Simulation summary

When vacancy-ordered double perovskite cesium hexachloropalladate(IV) (Fm-3m) is calculated with GGA-PBE, the formation energy per atom is -1.26 eV/atom.
When rubidium copper iron chloride (Rb2CuFeCl6) (R-3m) is calculated with r2SCAN+rVV10, the computed band gap is 0.17 eV.
When LiEu2N (R-3m) is calculated with r²SCAN, the V/N is 25.3 Å^3/atom.
We ran r²SCAN on Li9Sm3Zn4 intermetallic (P4/mmm) (remark: 4f levels left out) and found that its computed band gap is 0.00 eV.
When Mn2Fe2Co5Sn intermetallic (R-3m) is calculated with GGA-PBE, the maximum on-site magnetic moment is 3.06 μB, the saturation magnetization is 1.78 T, the absolute DOS spin polarization at EF is 90 % and the energy advantage of parallel spin alignment over the best alternative arrangement is 153 meV per magnetic atom.
When Nb4WN3H2 (P-6m2) is calculated with r²SCAN, the V/N is 10.3 Å^3/atom.
We ran r2SCANh on lead sulfide (Cmcm) and found that its magnetic moment per atom is 0.00 μB/atom.
We ran r²SCAN on cobalt disilicide (Pnma) and found that its calculated density is 5.36 g/cc, its energy above the lowest-energy combination of other phases is 275 meV/atom, its E_coh is 4.81 eV/atom and its total density of states (TDOS) at EF is 0.55 per eV per atom. In the lab, CoSi2 (Fm-3m) shows a cohesive energy of 341.1 kcal/mol, or 4.931 eV per atom (latent heat of sublimation). In the lab, CoSi2 (cubic, Fm-3m) shows a density of 5 g/cm³.
When barium hafnium rhenium oxide (Ba2HfReO6) (P4/mmm) is calculated with HSE06, the maximum on-site magnetic moment is 1.37 μB and the saturation magnetization is 0.00 T.
We ran r²SCAN on lanthanum molybdenum rhenium silicide (LaMo2Re2Si2) (Cmmm) and found that its V/N is 18.1 Å^3/atom.
When cesium cobalt oxide (CsCoO2) (C2) is calculated with r2SCAN+U, the magnetic moment per atom is 0.00 μB/atom.
We ran r²SCAN on lithium copper selenide (Li5CuSe3) (Imm2) and found that its magnetic moment per atom is 0.00 μB/atom.